Calculated properties

LAK on r2SCAN geometries run on InGaZnO4 (amorphous), O atom (bonded to 2 In and 1 Ga; 3.76 Å from the defect) at an O vacancy (charge +2; the missing O was bonded to 2 In and 2 Zn; nearest metals Zn at 2.2 Å, In at 2.4 Å, In at 2.4 Å, Ga at 3.0 Å and Zn at 3.5 Å) (remark: such values missed their lab check; a learned potential made the glass; includes a lasting rearrangement of the glass) finished: oxygen-17 quadrupolar coupling C_Q = 4.37 MHz
LAK on r2SCAN geometries run on amorphous InGaZnO_x (In/Ga/Zn molar ratio 2/1/1), O atom (bonded to 3 Ga; 2.55 Å from the defect) at interstitial H (charge -1; as a hydroxyl; nearest metals In at 2.7 Å, In at 2.8 Å, In at 2.9 Å, Ga at 2.9 Å and Ga at 2.9 Å) (remark: such values missed their lab check; a learned potential made the glass; metals trap two of the electrons, and in HSE06 such forms are almost never as stable as charge +1; includes a lasting rearrangement of the glass; the sign means little, as η is near 1) finished: oxygen-17 quadrupolar coupling C_Q = 4.25 MHz